First-principles data

monoclinic Sr$_{3}$FeTa$_{2}$O$_{9}$ (C2/m) | r²SCAN+U | total magnetic moment per atom: 0.00 μB/atom
rhombohedral K$_{4}$NaCe$_{3}$O$_{8}$ (R$\bar{3}$m) | r²SCAN+U | average volume of potassium atoms by Bader partitioning: 19.3 Å³ | average volume of sodium atoms by Bader partitioning: 8.7 Å³ | average volume of cerium atoms by Bader partitioning: 16.9 Å³ | average volume of oxygen atoms by Bader partitioning: 16.8 Å³
orthorhombic Y$_{2}$GeP (Cmcm) | r2SCAN meta-GGA | average volume of yttrium atoms by Bader partitioning: 16.0 Å³ | average volume of germanium atoms by Bader partitioning: 28.3 Å³ | average volume of phosphorus atoms by Bader partitioning: 31.6 Å³
rhombohedral lithium tetrafluoroberyllate (R$\bar{3}$) | r2SCAN meta-GGA | electron occupation of the 2p subshell per fluorine atom: 5.7 | normalized first moment of the occupied F 2p projected density of states about the VBM: -1.38 eV
orthorhombic YMg$_{6}$Ni$_{6}$ (Immm) | r2SCAN meta-GGA | V$_{zz}$(Y): -0.82 ×10²¹ V/m² | asymmetry parameter of the electric field gradient at Y: 0.82
LaNpCl6 (P-6) | r²SCAN+rVV10 | electron DOS effective mass: 32 m_e | 300 K effective density of conduction-band states N$_{C}$: 4.6e+21 cm^-3 | ΔE to next CB (same spin): 0.00 eV | m$_{h}$* (DOS): 40 m_e | 300 K effective density of valence-band states N$_{V}$: 6.4e+21 cm^-3 | splitting between the top valence band and the next same-spin band: 0.00 eV
Sr3V2H2O5 (Immm) | r2SCAN meta-GGA | splitting between the top valence band and the next same-spin band: 0.00 eV
KMgVCl6 (C2/c) | r²SCAN+U+rVV10 | theoretical band-gap energy: 1.55 eV